Calculated properties

[LAK on r2SCAN geometries] InGaZnO4 (amorphous, low density, 4.75 g/cm³), O atom (bonded to 2 In and 1 Ga; 2.40 Å from the defect) at interstitial H (charge -1; as H on metal; nearest metals Ga at 1.5 Å, In at 3.0 Å, Ga at 3.2 Å, Ga at 3.4 Å and Ga at 3.5 Å) (remark: such values missed their lab check; a learned potential made the glass; usually not the lowest form at this charge): C_Q(¹⁷O) = 3.22 MHz